cubic K3Sr5Ge4Ta4O24 (P-43m, no. 215) was studied in DFT-r2SCAN, where its shear modulus equals 113 GPa and its E-modulus equals 284 GPa.
Within r²SCAN+rVV10, CsAgHfSe2S (P21/m) is found to have a shear modulus of 22 GPa and an E-modulus of 55 GPa.
Within DFT-r2SCAN, tetragonal Ca5Mg4As6O24 (I4_122, no. 98) is found to have a shear modulus of 59 GPa and an E-modulus of 150 GPa.
triclinic Mn8BeCa7Te8O48 (P1, no. 1) was studied in r²SCAN+U, where its shear modulus equals 60 GPa and its E-modulus equals 152 GPa.
hexagonal Al5O8 (P6_3mc, no. 186) was studied in DFT-r2SCAN, where its shear modulus equals 94 GPa and its E-modulus equals 244 GPa.
Within DFT-r2SCAN, tetragonal PbIn3AuNa (P4/nmm, no. 129) is found to have a shear modulus of 13 GPa and an E-modulus of 36 GPa.
Within DFT-r2SCAN, monoclinic Cd3BaS4 (P2/c, no. 13) is found to have a shear modulus of 12 GPa and an E-modulus of 34 GPa.
orthorhombic LaC9 (Amm2, no. 38) was studied in r²SCAN+rVV10, where its shear modulus equals 92 GPa and its E-modulus equals 221 GPa.
Na4W5S20 (P1) was studied in r²SCAN+rVV10, where its shear modulus equals 16 GPa and its E-modulus equals 39 GPa.
Li8TlPb2BiO12 (P2) was studied in DFT-r2SCAN, where its shear modulus equals 43 GPa and its E-modulus equals 110 GPa.
trigonal Zr11N12 (P-3m1, no. 164) was studied in DFT-PBEsol, where its shear modulus equals 131 GPa and its E-modulus equals 335 GPa.
Within r²SCAN+rVV10, monoclinic AlCa3LiAs2S2 (P2/m, no. 10) is found to have a shear modulus of 44 GPa and an E-modulus of 105 GPa.